Hf2Ni3Si4 [Cmce, #64] by r²SCAN → formation energy from the elements -0.76 eV/atom
La2PdCu3 [Fmmm], (110) surface by r²SCAN → E_vac − EF 2.79 eV
Co3Pb5Si [C2/m], (10-1) surface by r²SCAN → surface energy per unit area 0.61 J/m²
CuGePS [R3m] by the study of doping limits (r²SCAN, against HSE06's band edges) → n-type doping limit below the conduction band minimum -0.28 eV, p-type doping limit relative to the valence band maximum -0.67 eV, doping limit (lesser of n-type and p-type) -0.67 eV